crystal, symmetry, theory, remark, energy of mixing from ScZnInO4 and ScZnGaO4 in the R3m structure [meV/atom]
Sc₂Zn₂InGaO₈, Cm, DFT-LDA, doubtful: it includes the strain energy of another functional's geometry, -4.720